Within DFT (r2SCAN), the bcc Mo(110) metal-to-metal contact with an interfacial layer of melt-quenched TiN, ca. 10 Å thick (the lowest in energy of 3 small samples, listed from the bottom up, close-packed rows parallel) (remark: a learned potential made the glass; the film has reacted with the leads) is found to have a mean Bader charge of the interlayer's N atoms of -1.72 e and a mean Bader charge of the interlayer's Ti atoms of 1.59 e. Within DFT (r2SCAN), the interface between two Si-terminated fluorite CoSi2(111) slabs with 3.3 interfacial N atoms per nm² (listed from the bottom up, close-packed rows parallel, the two leads aligned) (remark: an idealized interface; a lower structure may exist) is found to have a mean Bader charge of the interlayer's N atoms of -2.31 e, a shortest N-Si distance of 1.70 Å and a shortest N-Co distance of 2.05 Å.